Calculated properties

1. MoI₂(a) → MoI(a) + I(a) on the Si-terminated (110) face of Mo₅Si₃: RPBE//rev-vdW-DF2 (remark: this method puts whole depositions too far uphill) reaction energy with each species adsorbed separately 0.49 eV